{"formula": "Sc6IrIn5", "sg": "Immm, No. 71", "xc": "DFT (r2SCAN)", "reflectance (450 nm) [%]": 50, "reflectance (550 nm) [%]": 48, "reflectance (633 nm) [%]": 49, "reflectance (650 nm) [%]": 49}
{"formula": "Fe10O11F9", "sg": "P1, No. 1", "xc": "r2SCAN+U", "electrons per atom (filled shells, Fe 3d)": 5.6, "band centre from the valence band top (filled shells, Fe 3d) [eV]": -5.74, "electrons per atom (filled shells, O 2p)": 5.1, "band centre from the valence band top (filled shells, O 2p) [eV]": -2.61, "electrons per atom (filled shells, F 2p)": 5.7, "band centre from the valence band top (filled shells, F 2p) [eV]": -4.47}